Calculated properties

crystal & space group & theory & density of states at the Fermi level [per eV per atom] \\
\hline
FeB-type YPt & Pnma & r2SCAN meta-GGA & 0.57 \\
Ta$_{2}$Ni$_{3}$Si & P6$_{3}$/mmc & r2SCAN meta-GGA & 0.58 \\
ScRu$_{4}$Sn$_{6}$ & I$\bar{4}$2m & r2SCAN meta-GGA & 0.65 \\
MgRu$_{2}$Al$_{3}$ & P4/mmm & r2SCAN meta-GGA & 0.21 \\
Pd$_{8}$CuGe$_{2}$ & Immm & r2SCAN meta-GGA & 0.39 \\
VMn2Ni9 & P4/mmm & r2SCAN meta-GGA & 0.53 \\
RhPd2Pt & P4/mmm & r2SCAN meta-GGA & 1.30 \\
Ba$_{2}$SrSbO$_{6}$ & Fm$\bar{3}$m & r2SCAN meta-GGA & 0.56 \\
Ta$_{2}$InB & P6$_{3}$/mmc & r2SCAN meta-GGA & 0.23 \\
Ca3MgZn & Pm-3m & r2SCAN meta-GGA & 0.86 \\
Sc$_{2}$CoIr$_{5}$B$_{2}$ & P4/mbm & r2SCAN meta-GGA & 0.26 \\
trimanganese carbide & Cmcm & r2SCAN meta-GGA & 0.60 \\
Ti3PdN & Pm-3m & r2SCAN meta-GGA & 0.43 \\
CoAu2F8 & C2/m & r2SCAN+U+rVV10 & 0.15 \\
MgZr$_{4}$ & I4/m & r2SCAN meta-GGA & 0.98 \\
Zr$_{2}$Pt$_{3}$Si$_{4}$ & Cmce & r2SCAN meta-GGA & 0.33 \\
Ni$_{3}$Pt$_{2}$Al$_{4}$ & C2/m & r2SCAN meta-GGA & 0.30 \\
MgPd$_{2}$Zn$_{3}$ & C2/c & r2SCAN meta-GGA & 0.29 \\
PuHgInSb & Pmmm & r2SCAN+rVV10 & 0.68 \\
Y$_{2}$Pd$_{3}$Al$_{9}$ & C2/c & r2SCAN meta-GGA & 0.44 \\
VCrMnRu & F$\bar{4}$3m & r2SCAN meta-GGA & 0.20 \\
AuSc$_3$N & R$\bar{3}$c, No. 167 & r2SCAN meta-GGA & 0.75 \\
Sc$_{2}$PtCu$_{2}$AuAl$_{2}$ & P$\bar{4}$m2 & r2SCAN meta-GGA & 0.47 \\
ThAu & Cmcm & r2SCAN meta-GGA & 0.82 \\